DFT results

DFT-HSE06 gives Ba2Li3Ge (R-3m) (on the lattice of Ba2Mg3Ge) a N(E) within ~0.2 eV of EF of 0.981 states/eV per atom. MACE-MPA-0 (machine-learned potential) predicts that GeOTi2 (R3m, rhombohedral) (remark: doubtful: it relaxed to a cell whose proportions differ from the given one's by over 8%) has a softest optical mode frequency at q = 0 (negative if unstable) of 116.6 cm^-1. rVV10 predicts that SbSiTe3 (R-3, rhombohedral) has an elastic stiffness c44 of 12.27 GPa and a Poisson's ratio (Hill) of 0.279. rMS-RPBEl gives Bi2MnO6 (P-31m, trigonal) (remark: not the ground state) a N(E) within ~0.4 eV of EF of 0.344 states/eV per atom, a spin polarization around the Fermi energy of 1.52 % and a largest atomic spin magnetic moment of 2.791 μB. HSE12s predicts that Cs2Hg3Pb2S8 (P-1, triclinic) has a calculated direct gap Eg,dir of 2.160 eV and a hole effective mass (harmonic mean over directions) of 1.253 m₀. HISS gives AlNi2Pd (P4/mmm, tetragonal) (-0.5% uniaxial strain along [001]) (remark: doubtful: the cell isn't fully relaxed) a net spin moment of 0.5 μ_B/atom. SevenNet-0 (machine-learned potential) gives AuBiCu2Se4 (I-42m, tetragonal) an elastic stiffness c44 of 7.92 GPa, a Γ-point frequency of the computational cell's topmost phonon branch of 172.4 cm^-1 and a Poisson's ratio (Hill) of 0.444. DFT-PBEsol predicts that HfRh6Zr (P4/mmm, tetragonal) (on the lattice of HfNbRh6) has a N(E) within ~0.2 eV of EF of 0.827 states/eV per atom. rVV10 gives HfS3Se5Ti3 (Pm, monoclinic) a volume of 22 Å³/atom. DFT-r2SCAN gives C4Mo2SiZr (P3m1, trigonal) (+0.5% biaxial strain in the (10-10) plane) a c-axis lattice parameter of 10.18 Å, a density ρ of 5.752 g/cm3, a mean NN distance of 1.985 Å, a smallest first-neighbour distance of silicon of 1.865 Å, a longest Si bond length in the first coordination shell of 2.046 Å and a lattice strain perpendicular to the (10-10) planes of -0.435 %. DFT-PBEsol gives RbScSe2 (R-3m, rhombohedral) a bulk modulus B of 43 GPa. DFT-HSE06 gives C15 Co2Zr (+1.6% uniaxial strain along [001]) a calculated Eg of 0.0 eV. DFT-HSE06 predicts that NZnZr3 (Pm-3m, cubic) has a calculated Eg of 0.0 eV. HSE12 gives GeNi7 (Fm-3m, cubic) (+3.6% biaxial strain in the (001) plane) a calculated Eg of 0.0 eV. DFT-r2SCAN predicts that BeHg3S2Se2 (Fmm2, orthorhombic) (-2% biaxial strain in the (001) plane) has a calculated direct gap Eg,dir of 0.491 eV. DFT-PBEsol predicts that Cd2Mg2S3Te (Cmmm, orthorhombic) (remark: without LO-TO splitting) has a highest-frequency Γ mode without LO–TO splitting of 256 cm^-1.